1. ZrTi2O6 (I-42d): HSE06, on the structure from r2SCAN, of the electrons alone, at long wavelengths HSE06 refractive index 2.286, optical birefringence from the HSE06 hybrid functional 0.168
2. Au3ScCl6 (R-3): HSE06, on the structure from r2SCAN+rVV10, of the electrons alone, at long wavelengths HSE06 refractive index 2.086, optical birefringence from the HSE06 hybrid functional 0.127
3. NaAlSi3O8 (C2): HSE06, on the structure from r2SCAN, of the electrons alone, at long wavelengths HSE06 refractive index 1.470, optical birefringence from the HSE06 hybrid functional 0.013; vs experiment: NaAlSi3O8 (albite, P-1): refractive index 1.529 (average index), size of the birefringence 0.008 (single crystal, at 589 nm, maximum birefringence)
4. Zn2In(BO3)Br2 (R3): HSE06, on the structure from r2SCAN, of the electrons alone HSE06 refractive index 1.761, optical birefringence from the HSE06 hybrid functional 0.028
5. 2H-LiNbSe2: HSE06, on the structure from r2SCAN, of the electrons alone, at long wavelengths HSE06 refractive index 3.554, optical birefringence from the HSE06 hybrid functional 1.231
6. AgScS2 (Fd-3m): HSE06, on the structure from r2SCAN+rVV10, of the electrons alone, at long wavelengths HSE06 refractive index 2.695, optical birefringence from the HSE06 hybrid functional 0.000
7. BaAlF5 (P212121): HSE06, on the structure from r2SCAN, of the electrons alone, at long wavelengths HSE06 refractive index 1.471, optical birefringence from the HSE06 hybrid functional 0.014
8. NaLiUO4 (Pnma): HSE06, on the structure from r2SCAN, of the electrons alone, at long wavelengths HSE06 refractive index 1.906, optical birefringence from the HSE06 hybrid functional 0.222
9. TlAsF4 (P21/m): HSE06, on the structure from r2SCAN, of the electrons alone, at long wavelengths HSE06 refractive index 1.639, optical birefringence from the HSE06 hybrid functional 0.056
10. Rb5Na7Lu4F24 (P2): HSE06, on the structure from r2SCAN, of the electrons alone, at long wavelengths HSE06 refractive index 1.403, optical birefringence from the HSE06 hybrid functional 0.003
11. LiRaF3 (Pm-3m): HSE06, on the structure from r2SCAN, of the electrons alone HSE06 refractive index 1.578, optical birefringence from the HSE06 hybrid functional 0.000
12. KLaS2 (R-3m): HSE06, on the structure from r2SCAN+rVV10, of the electrons alone, at long wavelengths HSE06 refractive index 2.063, optical birefringence from the HSE06 hybrid functional 0.240